Computed values

HSE06 run on wurtzite AlN (P63mc), Y on Al's site next to a vacancy of Al, charge -1, spin 1, about Cs symmetry, nucleus: N with 2 Al at 1.78 to 1.79 Å and 1 Y at 2.10 Å, 3.16 Å from the atom with the most spin (remark: the sign means little, as η is near 1) finished: ¹⁴N nuclear quadrupole coupling constant = 2.39 MHz, η_EFG = 0.91